Simulation summary

crystal  system  method  remark  solute trapping energy at the most stable trap site relative to an interstitial site in bulk Ru, negative if trapped [eV]
C-doped (11-24)[1-100] symmetric tilt GB in hcp Ru  solute concentration at the boundary of 1 atom/0.65 nm²  GGA-PBEsol  the same calculation in r2SCAN missed its lab check  -1.47
N segregant at the Ti-terminated Ru(0001)/TiN(111) coincidence interface  Γ = 1/1.01 atoms/nm², 16:13 interface supercell, twisted by 13.9°, TiN lattice strained 0.3% and 0.3%  GGA-PBEsol  not checked against measurements; an idealized interface, with no sites tried inside the TiN  -2.98